DFT results

monoclinic Ca2Ir2Sn (C2/c, No. 15) by r2SCAN meta-GGA → density 8.64 g/cm³, energy above competing phases -5 meV/atom, cohesive energy 4.99 eV/atom, states at Fermi level 0.18 per eV per atom
trigonal Ge3Sc4Ti (P-31m, No. 162) by r2SCAN meta-GGA → energy of formation -0.9 eV/atom
Li11ScZr4Nb4Te8O48 (P1) by r²SCANh → net moment 0.0 μB/atom
cubic perovskite cesium cadmium fluoride by r²SCAN+rVV10 → density 5.70 g/cm³, energy above competing phases -18 meV/atom, cohesive energy 3.73 eV/atom; vs measured: density 5.639 g/cm³ (perovskite (cubic), 298 K, X-ray)